Simulation summary

## amorphous SiO2 with 4.1 OH per nm², reaction O-H* + Ru(cymene)(chd) → O-Ru(chd)(cymene·H)* (Ru(cymene)(chd) = (1,3-cyclohexadiene)(p-cymene)ruthenium) at a full inhibitor layer of acetic acid (bound by AcOH + OH* → C2H3O2* + H2O; 3.4 per nm²), less one molecule per cell,, 1.45 nm² cell
rev-vdW-DF2//r2SCAN+rVV10 results
remark: not checked against measurements; an unconfirmed saddle; one patch of a glass that a learned potential made; the slab has a lower form
transition-state energy relative to the separated reactants: 1.20 eV
activation energy from the adsorbed state: 2.04 eV
shift of the transition-state energy by the inhibitor, inhibited less uninhibited surface, each at its best site: 0.93 eV